[PBEsol] NaGaGe (P63/mmc): ΔEf = -0.14 eV/atom